BaSi6 (space group Cmcm) / PBE+D3 / D(E) averaged from about 0.4 eV below to about 0.4 eV above EF: 0.304 states/eV per atom
Ag2V3S6Te (space group P-62m) / PBEsol+SOC / D(E) averaged from about 0.4 eV below to about 0.4 eV above EF: 0.461 states/eV per atom
TiMo2N3 (space group P63/mmc) / DFT (PBE) / D(E) averaged from about 0.4 eV below to about 0.4 eV above EF: 0.373 states/eV per atom / ΔE vs. P-3m1 order: -3.142 meV/atom
CsMnAs2Te7 (space group C2) / BLYP / D(E) averaged from about 0.4 eV below to about 0.4 eV above EF: 0.441 states/eV per atom / spin polarization near the Fermi level: -10.85 % / maximum local spin moment: 2.745 μB